Computed values

Cu2GaBTeSe3 (P1) by SCAN (remark: doubtful: it includes the strain energy of another functional's geometry) => mixing energy relative to Cu2GaBSe4 and Cu2GaBTe4 in the I-4 structure 15.81 meV atom⁻¹
Cu2GaBTe2Se2 (C2) by SCAN (remark: doubtful: it includes the strain energy of another functional's geometry) => mixing energy relative to Cu2GaBSe4 and Cu2GaBTe4 in the I-4 structure 24.70 meV atom⁻¹